Simulation summary

crystal & space group & theory & result \\
\hline
CuLa2LiO2Se2 & P-4m2, #115 & MACE-MPA-0 (machine-learned potential) & lowest optical phonon at the zone centre (negative if imaginary) 56.39 cm⁻¹ \\
Sc4As3Se & Cmmm & HSE06 & density of states within about 0.2 eV of the Fermi level 0.212 states/eV per atom \\